DFT results

[r2SCAN+rVV10] amorphous SiO2 with 4.1 × 10¹⁴ F atoms/cm², etch step (*O)2SiF2 + CF2(g) → (*O)SiF2-CF2-*O (CF2 inserting into the Si-O back bond), Si–F = 1.56/1.58 Å and Si–O = 1.60/1.61 Å for one Si of the site before scission of its 1.61 Å bond, 1.45 nm² supercell (remark: one patch of a glass that a learned potential made; one site of one small amorphous model; the surface is metastable, as it has a lower form): length of the newly formed Si–C bond in the product = 1.90 angstrom, length of the newly formed O–C bond in the product = 1.36 angstrom
[r2SCAN+rVV10] otherwise H-terminated 4H-SiC(000-1) with bilayer steps, reaction SiH2Cl2(g) → SiH2Cl* + Cl* (dissociative adsorption; SiH2Cl goes to the C atom and Cl to the Si atom) at an atom of a step's edge and a top atom bonded to it (bare Si and bare C), A = 2.62 nm² per surface cell: Si-C bond length of the newly formed bond in the product = 1.85 angstrom, Cl-Si bond length of the newly formed bond in the product = 2.11 angstrom